First-principles data

rearranged, initially bare m-HfO2(001) slab with O replaced at an areal density of 0.9 nm⁻² by 2 Cl per O, reaction O(surface) + Cl2(g) → 2 Cl(surface) + 1/2 O2(g), surface unit cell of 1.05 nm² by rev-vdW-DF2//r2SCAN+rVV10 (remark: not checked against measurements) => mean reaction energy (from zero up to this coverage) -2.00 eV